Computed values

Calculations on ScInGa$_{2}$O$_{6}$ (space group #146) with HSE03 yield a calculated band gap of 3.90 eV.